According to r²SCAN+rVV10, a polar orthorhombic Hf0.5Zr0.5O2(111) thin film (space group Pca2_1) with platinum (111) top and bottom electrodes shorted together (6 cation planes thick, ordered alloy, fcc Pt strained to fit the film, abrupt single-domain model, polarization counted from cubic fluorite, with Ta in place of all the outermost cations and 1/2 O added for each outermost cation at its top interface, polarized away from the top interface, planes counted from the interface that the polarization points away from) (remark: not checked against measurements; an electrode reconstructed) has an electronic density of states D(EF) in cation layer 1 of 0.032 per eV per cation, an electronic density of states D(EF) in cation layer 2 of 0.0014 per eV per cation, an electronic density of states D(EF) in cation layer 3 of 7.3e-05 per eV per cation, an electronic density of states D(EF) in cation layer 4 of 0.00017 per eV per cation, an electronic density of states D(EF) in cation layer 5 of 0.0030 per eV per cation and an electronic density of states D(EF) in cation layer 6 of 0.045 per eV per cation. At the r²SCAN+rVV10 level, a shorted metal-ferroelectric-metal structure of Pca2_1 ZrO2(001) with Hf(0001) as top and bottom electrodes (8 cation planes thick, hcp Hf strained to fit the film, abrupt single-domain model, polarization counted from cubic fluorite, planes counted from the interface that the polarization points away from) (remark: not checked against measurements) shows an electronic density of states D(EF) in cation layer 1 of 0.13 per eV per cation, an electronic density of states D(EF) in cation layer 2 of 0.0098 per eV per cation, an electronic density of states D(EF) in cation layer 3 of 0.0016 per eV per cation, an electronic density of states D(EF) in cation layer 4 of 0.00044 per eV per cation, an electronic density of states D(EF) in cation layer 5 of 0.0012 per eV per cation and an electronic density of states D(EF) in cation layer 6 of 0.016 per eV per cation.